DFT results

diffusion of the pair of substitutional W and a vacancy on Al sites along the (211) twin boundary in θ-CuAl2 | DFT-PBEsol (remark: not checked against measurements) | defect segregation energy, E_seg, from the CuAl2 bulk to the boundary (negative for attraction) -1.03 eV